Calculated properties

DFT-PBEsol predicts that ZnSiBiSb (No. 24) has a bulk modulus of 51 GPa.
DFT-PBEsol gives VFePdNi (P2/m) a bulk modulus of 204 GPa.